First-principles data

HSE06 run on GaN (gallium(III) nitride), vacant N site paired with a Fe-on-Ga substitution (Va_N–Fe_Ga), charge +2, spin 2, about Cs symmetry, nucleus: Ga with 4 N at 1.94 to 1.97 Å, 3.03 Å from the atom with the most spin, mean of 2 alike (remark: the isotropic part lacks core polarization) finished: ⁶⁹Ga isotropic hyperfine coupling = 8.64 MHz, ⁶⁹Ga anisotropic hyperfine parameter b (A∥ = a + 2b) = 1.08 MHz